1. intermetallic TaCu2Al (space group P4/mmm): PET-OMat-S (machine-learned potential) Voigt–Reuss–Hill shear modulus 64.43 GPa, VRH-averaged elastic modulus E 169.3 GPa, elastic tensor component C11 204.1 GPa, elastic tensor component C12 121.7 GPa, elastic tensor component C13 133.9 GPa, elastic tensor component C33 175.8 GPa
2. NaCaScF6 (space group P3), on the lattice of NaCaYF6: HSE06 theoretical minimum direct band gap 8.511 eV
3. intermetallic Hf4FeIr3 (space group I4/mmm): r2SCAN (remark: doubtful; without LO-TO splitting) top zone-centre optical mode 190 cm^-1
4. GaBN2 (space group R3m): TASK mh* (harmonic average over directions) 0.562 m_e
5. NaRuS2 (sodium ruthenium sulfide) (space group P-3m1): PBEsol minimum optical phonon frequency ω_min at the Γ point (imaginary modes negative) 65.68 cm^-1
6. NbV5C4 (niobium vanadium carbide) (space group P4/m): HSE06 average volume per atom 9.6 Å^3/atom
7. ZrNiAs (zirconium nickel arsenide) (space group Cmcm), (001) biaxial strain, ε = +1.6%: LDA near-Fermi-level density of states (DOS, window half-width ≈ 0.2 eV) 0.860 states/eV per atom
8. intermetallic Fe4MnPd2Ni (space group P4/mmm): MACE-MPA-0 (machine-learned potential) (remark: without LO-TO splitting) top zone-centre optical mode 218 cm^-1
9. Li2HgSiS2Se2 (space group Fmm2): HSE06 theoretical bandgap 2.28 eV
10. Cs2CuSnTeSe3 (space group Cm): optB88-vdW (remark: doubtful: it includes the strain energy of another functional's geometry) formation energy -0.68 eV/atom
11. CoPtNiSi6 (space group P3m1): PBEsol average volume per atom 13.7 Å^3/atom
12. Hg2STe (space group I-42d): PET-MAD-S 1.6+D3(BJ) (machine-learned potential) elastic tensor component C44 20.03 GPa, VRH Poisson's ratio 0.388, polycrystalline longitudinal elastic wave velocity vl 2.891 km/s, polycrystalline transverse sound velocity 1.239 km/s, θD^el 134.2 K
13. PbHgSe2 (lead mercury selenide) (space group Amm2): LDA (VWN) theoretical bandgap 0.00 eV
14. Co2P (space group Fm-3m): HSE12 theoretical bandgap 0.00 eV
15. intermetallic MoPt2Al4 (space group R-3m): MACE-MPA-0 (machine-learned potential) formation energy -0.74 eV/atom
16. CH4N2O (space group Pnma), under 6 GPa: LDA average volume per atom 6.2 Å^3/atom